Calculated properties

| formula | symmetry | functional | result |
|---|---|---|---|
| BaCoSiO4 | P63 | r2SCAN+U | average Bader volume per Ba atom 24.9 Å3; average Bader volume per Co atom 11.6 Å3; average Bader volume per Si atom 2.8 Å3; average Bader volume per O atom 16.3 Å3 |
| Pd5ZnSi | P4/mmm | r²SCAN | average Bader volume per Pd atom 16.6 Å3; average Bader volume per Zn atom 11.6 Å3; average Bader volume per Si atom 9.7 Å3 |
| Sc3Pd2AuIn3 | P-62m | r²SCAN | average Bader volume per Sc atom 11.8 Å3; average Bader volume per Pd atom 25.3 Å3; average Bader volume per Au atom 24.6 Å3; average Bader volume per In atom 22.1 Å3 |
| Ba6Zn6ZrS14 | I4/mcm | r2SCAN+rVV10 | average Bader volume per Ba atom 26.6 Å3; average Bader volume per Zn atom 12.3 Å3; average Bader volume per Zr atom 12.2 Å3; average Bader volume per S atom 29.1 Å3 |
| Fr3NaCd2F9 | P-3m1 | r²SCAN | average Bader volume per Fr atom 34.7 Å3; average Bader volume per Na atom 8.5 Å3; average Bader volume per Cd atom 13.4 Å3; average Bader volume per F atom 15.1 Å3 |
| Cu3TaTe2Se2 | Cmm2 | r2SCAN+rVV10 | average Bader volume per Cu atom 15.3 Å3; average Bader volume per Ta atom 15.2 Å3; average Bader volume per Te atom 35.4 Å3; average Bader volume per Se atom 29.7 Å3 |
| LaTiSn | P4/nmm | r²SCAN | average Bader volume per La atom 27.5 Å3; average Bader volume per Ti atom 16.3 Å3; average Bader volume per Sn atom 38.0 Å3 |
| LaYAgAl | F-43m | r²SCAN | average Bader volume per La atom 24.5 Å3; average Bader volume per Y atom 18.6 Å3; average Bader volume per Ag atom 29.3 Å3; average Bader volume per Al atom 32.8 Å3 |
| AgCrTiS4 | P1 | r²SCAN | average Bader volume per Ag atom 21.8 Å3; average Bader volume per Cr atom 9.5 Å3; average Bader volume per Ti atom 8.8 Å3; average Bader volume per S atom 24.7 Å3 |
| Cs2Rb3InCl6 | C2/m | r2SCAN+rVV10 | average Bader volume per Cs atom 38.7 Å3; average Bader volume per Rb atom 29.0 Å3; average Bader volume per In atom 34.3 Å3; average Bader volume per Cl atom 38.7 Å3 |
| Ca3Zn2Sb4 | C2/m | r2SCAN+rVV10 | average Bader volume per Ca atom 14.8 Å3; average Bader volume per Zn atom 17.8 Å3; average Bader volume per Sb atom 39.7 Å3 |
| ScPt2Au | I4/mmm | r²SCAN | average Bader volume per Sc atom 9.5 Å3; average Bader volume per Pt atom 19.1 Å3; average Bader volume per Au atom 18.3 Å3 |
| Ra3CaF8 | I4/mmm | r²SCAN | average Bader volume per Ra atom 27.8 Å3; average Bader volume per Ca atom 12.5 Å3; average Bader volume per F atom 16.3 Å3 |
| SrCa6Mg2 | C2/m | r²SCAN | average Bader volume per Sr atom 28.7 Å3; average Bader volume per Ca atom 27.7 Å3; average Bader volume per Mg atom 77.5 Å3 |
| YHf2N3 | P-3m1 | r²SCAN | average Bader volume per Y atom 12.9 Å3; average Bader volume per Hf atom 11.2 Å3; average Bader volume per N atom 13.1 Å3 |
| Tb3Ni19B10 | C2/m | r²SCAN | average Bader volume per Tb atom 14.4 Å3; average Bader volume per Ni atom 10.7 Å3; average Bader volume per B atom 7.8 Å3 |
| La4AlSn3 | Pmm2 | r²SCAN | average Bader volume per La atom 27.3 Å3; average Bader volume per Al atom 29.7 Å3; average Bader volume per Sn atom 38.3 Å3 |
| Tl2TiI5Br | I4mm | r2SCAN+rVV10 | average Bader volume per Tl atom 33.9 Å3; average Bader volume per Ti atom 10.0 Å3; average Bader volume per I atom 42.8 Å3; average Bader volume per Br atom 35.7 Å3 |
| Sc4AsPTe2 | P2/m | r²SCAN | average Bader volume per Sc atom 11.6 Å3; average Bader volume per As atom 30.8 Å3; average Bader volume per P atom 29.3 Å3; average Bader volume per Te atom 36.5 Å3 |
| Li2Pb3PuS6 | C2/m | r²SCAN | average Bader volume per Li atom 4.2 Å3; average Bader volume per Pb atom 24.0 Å3; average Bader volume per Pu atom 18.9 Å3; average Bader volume per S atom 30.6 Å3 |
| Ca3Ni4Si4N3 | I4/mmm | r²SCAN | average Bader volume per Ca atom 12.3 Å3; average Bader volume per Ni atom 14.2 Å3; average Bader volume per Si atom 11.7 Å3; average Bader volume per N atom 17.5 Å3 |
| CaZrIr2 | P4/mmm | r²SCAN | average Bader volume per Ca atom 12.5 Å3; average Bader volume per Zr atom 11.9 Å3; average Bader volume per Ir atom 25.5 Å3 |
| Ti4Rh5In | P4/mmm | r²SCAN | average Bader volume per Ti atom 9.4 Å3; average Bader volume per Rh atom 19.5 Å3; average Bader volume per In atom 16.3 Å3 |
| V2W7 | P-3m1 | r²SCAN | average Bader volume per V atom 10.0 Å3; average Bader volume per W atom 16.8 Å3 |
| Sr3ScP3 | Pnma | r2SCAN+rVV10 | average Bader volume per Sr atom 20.3 Å3; average Bader volume per Sc atom 12.4 Å3; average Bader volume per P atom 40.1 Å3 |
| Ca2In6Sn | P-3m1 | r²SCAN | average Bader volume per Ca atom 17.1 Å3; average Bader volume per In atom 30.3 Å3; average Bader volume per Sn atom 30.8 Å3 |
| LaAg3Zn | I4mm | r²SCAN | average Bader volume per La atom 24.0 Å3; average Bader volume per Ag atom 22.2 Å3; average Bader volume per Zn atom 17.1 Å3 |
| SrPd2AuGe | P4/nmm | r²SCAN | average Bader volume per Sr atom 17.9 Å3; average Bader volume per Pd atom 20.6 Å3; average Bader volume per Au atom 24.6 Å3; average Bader volume per Ge atom 17.5 Å3 |
| Ba2AgS2I2 | I4/mmm | r2SCAN+rVV10 | average Bader volume per Ag atom 17.4 Å3; average Bader volume per Ba atom 27.4 Å3; average Bader volume per S atom 25.8 Å3; average Bader volume per I atom 48.5 Å3 |
| Rh5Ir4Zn | P4/mmm | r²SCAN | average Bader volume per Rh atom 13.6 Å3; average Bader volume per Ir atom 14.9 Å3; average Bader volume per Zn atom 11.1 Å3 |
| Sn5Se7 | C2/m | r2SCAN+rVV10 | average Bader volume per Sn atom 21.4 Å3; average Bader volume per Se atom 30.5 Å3 |
| TiSn2 | I4/mcm | r²SCAN | average Bader volume per Ti atom 12.3 Å3; average Bader volume per Sn atom 28.8 Å3 |